DFT results

PBE+D3 run on In2Al3As5 (space group Cm), neutral In-on-Al antisite (site 2 of 3), 30-atom cell, from the pure elements (remark: doubtful: it includes the strain energy of another functional's geometry) finished: formation energy = 0.52 eV
PET-OMat-S (machine-learned potential) run on ordered Hg2Sn0.5Ge0.5Se4 (space group C2, no. 5), neutral germanium-on-selenium antisite defect (site 1 of 4), pure-element reservoirs, 28-atom supercell finished: formation energy = 1.16 eV
DFT (PBE) run on V3MoCo4Si4 (space group P-43m) finished: ρ = 6.122 g/cm^3, average distance from each atom to its closest neighbor = 2.355 Å, unit-cell parameter a = 5.450 Å, mean nearest-neighbour (NN) distance of vanadium for a coordination number of 4 = 2.356 Å, mean nearest-neighbour (NN) distance of molybdenum for a coordination number of 4 = 2.373 Å
PW91 run on ordered In0.8Ga0.2Sb(100) (space group Imm2, no. 44), 4.6 Å thick film finished: ionization potential = 4.71 eV
DFT (LDA) run on ordered Mg0.5Zn0.5O (space group R-3m, no. 166), chlorine atom occupying an oxygen lattice site, on 1 of 14 sublattice sites (remark: doubtful: it includes the strain energy of another functional's geometry) finished: energy of substitution = 5.32 eV
PBE+D3(BJ) run on wurtzite boron phosphide(10-10) (space group P63mc, no. 186), 8.3 Å thick film finished: ionization potential = 5.12 eV
DFT (PBE) run on ordered In0.5Al0.5As0.5Sb0.5(11-20) (space group P3m1, no. 156), 10.8 Å thick film finished: conduction band minimum below the vacuum level = 4.13 eV
PET-OMat-S (machine-learned potential) run on CoNiSi4 (space group R-3m, no. 166), neutral vacant cobalt site, pure-element reservoirs, 24-atom supercell finished: formation energy = 2.97 eV
PBE+D3(BJ) run on vanadium disulfide (VS2) (space group P-3m1, no. 164), freestanding sheet, 3 layers thick finished: work function φ = 5.50 eV
DFT (LDA) run on ordered BiSbSe1.5Te1.5(010) (space group Cm, no. 8), 6.3 Å thick film finished: calculated VBM–CBM gap = 0.59 eV
DFT (PBEsol) run on Fe2O3 (space group R-3c), (0001) surface, 4.4 Å film (remark: doubtful) finished: work function φ = 4.04 eV; vs lab value: Fe2O3 (α, R-3c): work function 5.4 eV (single crystal, (0001) face, polished and annealed)
DFT (LDA) run on SnBiSbS4 (space group R3m, no. 160), freestanding sheet, number of layers: 1 (remark: doubtful) finished: ionization potential = 5.74 eV